Relaxed structures from a DFT study of SiI2N(C(CH3)(NCH3))(CH3) adsorbed on Sc/Si-terminated ScSi(010) (axes c < a < b)

They can include metastable forms and reference structures, such as a clean host or a free molecule. Learned potentials proposed many of the starting structures, and made any amorphous part.

A slab (C4H9I2N2Sc32Si33), relaxed in rev-vdW-DF2 with the first 32 atoms held:
82
Lattice="10.8048 0 0 -0.896 10.7675 0 0 0 25" pbc="T T F"
Sc 0.619 0.673 6
Sc 6.022 0.673 6
Sc 3.096 3.365 6
Sc 8.499 3.365 6
Sc 0.171 6.057 6
Sc 5.574 6.057 6
Sc 2.648 8.749 6
Sc 8.051 8.749 6
Si 3.321 0.673 6.562
Si 8.723 0.673 6.562
Si 0.395 3.365 6.562
Si 5.798 3.365 6.562
Si 2.873 6.057 6.562
Si 8.275 6.057 6.562
Si -0.053 8.749 6.562
Si 5.35 8.749 6.562
Si 4.559 2.019 8.182
Si 9.961 2.019 8.182
Si 1.634 4.711 8.182
Si 7.036 4.711 8.182
Si 4.111 7.403 8.182
Si 9.514 7.403 8.182
Si 1.186 10.095 8.182
Si 6.588 10.095 8.182
Sc 1.858 2.019 8.744
Sc 7.26 2.019 8.744
Sc 4.335 4.711 8.744
Sc 9.738 4.711 8.744
Sc 1.41 7.403 8.744
Sc 6.812 7.403 8.744
Sc 3.887 10.095 8.744
Sc 9.289 10.095 8.744
Sc 4.554 2.024 10.926
Sc 1.649 4.682 10.938
Sc 7.05 4.765 10.936
Sc 4.111 7.367 10.926
Sc 9.503 7.412 10.949
Sc 1.158 10.074 10.938
Sc 6.59 10.12 10.931
Sc 9.991 2.021 10.952
Si 1.875 1.991 11.539
Si 7.301 2.087 11.47
Si 4.353 4.696 11.53
Si 9.748 4.714 11.484
Si 1.407 7.385 11.485
Si 6.804 7.433 11.523
Si 3.852 10.052 11.455
Si 9.282 10.109 11.518
Si 6.019 0.699 12.882
Si 0.655 0.616 13.134
Si 8.491 3.437 13.102
Si 0.204 6.005 13.082
Si 2.616 8.713 13.141
Si 8.005 8.831 13.114
Si 3.095 3.346 13.166
Si 5.59 6.068 13.167
Sc 2.872 6.04 13.585
Sc 5.309 8.8 13.642
Sc 3.429 0.649 13.723
Sc 0.367 3.304 13.732
Sc 5.827 3.317 13.749
Sc 8.336 6.157 13.719
Sc -0.113 8.663 13.721
Sc 8.709 0.796 13.836
Si 6.132 0.333 15.157
N 4.444 1.101 15.839
H 2.559 10.003 15.789
N 5.291 3.252 15.919
H 6.364 5.042 16.105
I 10.175 2.187 16.241
I 9.523 7.413 16.183
C 3.564 0.095 16.479
C 4.536 2.339 16.47
H 2.566 0.503 16.699
C 5.598 4.479 16.656
H 4.722 5.146 16.753
H 3.106 10.444 17.402
H 2.697 2.489 17.559
H 6.003 4.266 17.658
C 3.782 2.545 17.75
H 3.994 3.52 18.196
H 4.021 1.762 18.486
